Computed values

* cubic SiC (space group F-43m), substitutional Ni on the Si site at the C core of the Lomer edge dislocation, Burgers vector 1/2⟨110⟩, line along ⟨110⟩, glide plane (001), core structure: 5/7 ring, one defect per 12.3 Å of line: HSE06 on r2SCAN geometries (remark: the same calculation in r2SCAN missed its lab check in Si; the crystal between the cell's cores is strongly sheared) binding energy to the dislocation (positive if they attract, charge -1) 1.10 eV, binding energy to the dislocation (positive if they attract, charge +1) 1.74 eV, binding energy to the dislocation (positive if they attract, charge 0) 1.18 eV
* cubic GaAs (space group F-43m), Bi substituting for As at the As core of a 30° Shockley partial, Burgers vector 1/6⟨112⟩, line along ⟨110⟩, glide plane (111), core structure: glide set, with its core atoms paired along the line, one defect per 16.0 Å of line: DFT (r2SCAN) (remark: this method missed its lab check in Si) binding energy to the dislocation (positive if they attract, Fermi level 0.1 eV above the valence band) 0.39 eV, binding energy to the dislocation (positive if they attract, Fermi level 0.65 eV above the valence band) 0.48 eV